| formula | symmetry | system | method | E_vac − EF [eV] | expt. |
|---|---|---|---|---|---|
| Dy2Pd2In(110) surface | P4/mbm, #127 | top layer half a plane of Dy, then Pd | DFT-r2SCAN | 3.53 | - |
| bcc caesium(110) surface | - | top layer Cs, then Cs | DFT-r2SCAN | 2.03 | work function 2.18 eV (bcc, single crystal, (110) face) |
| ψ-Au3In2(10-10) surface | - | top layer AuIn, then AuIn | DFT-r2SCAN | 4.24 | - |
| Sc3ZnN | Pm-3m | (111) surface, ending in half a plane of N over Sc3Zn | DFT-r2SCAN | 4.31 | - |
| Tb2Ni2Sn(201) surface | P4/mbm, #127 | top layer Ni, then Tb | DFT-r2SCAN | 3.62 | - |
| L10 NiPt(100) surface | P4/mmm, #123 | top layer half a plane of Ni, then Pt | DFT-r2SCAN | 4.72 | - |
| SrCu2Ga5(011) surface | Immm, #71 | top layer Ga, then Cu | DFT-r2SCAN | 4.55 | - |
| 413 MAX phase AlTi4N3(10-11) surface | - | top layer N (out of TiN), then N, N, Ti, Ti (out of TiN) and Ti | DFT-r2SCAN | 4.69 | - |
| MAX-phase Ta2GaC(10-11) surface | - | top layer Ga, then Ta | DFT-r2SCAN | 4.13 | - |
| YB2C | Pbam | (201) surface, ending in B over B and Y | DFT-r2SCAN | 2.99 | - |
| GdAgSi | P-62m | (10-10) surface, ending in half a plane of Ag over Si | DFT-r2SCAN | 3.98 | - |
| HfGe(110) surface | Fm-3m, #225 | top layer HfGe, then HfGe | DFT-r2SCAN | 4.42 | - |